Simulation summary

rhombohedral AuCuF6 [R-3, rhombohedral] by PET-MAD-S 1.6 (machine-learned potential) (remark: without LO-TO splitting) -> highest phonon wavenumber at q = 0 (without LO–TO splitting) 543 cm⁻¹